Task: estimate the HSE06 result for a Si vacancy near the interface of SiO2 on 4H-SiC(11-20) (3.8 Å into the 4H-SiC from interface 2, at a site bonded to 4 C) (remark: one site in one model; this method missed its lab check).
Answer: fixed-geometry -2 → -3 level above the valence-band edge of 4H-SiC 3.20 eV, lattice relaxation energy following the vertical -2 → -3 transition 0.38 eV, fixed-geometry -3 → -2 level above the valence-band edge of 4H-SiC 2.45 eV, lattice relaxation energy following the vertical -3 → -2 transition 0.36 eV and mass-weighted distortion ΔQ (-2/-3) 0.9 amu^½ Å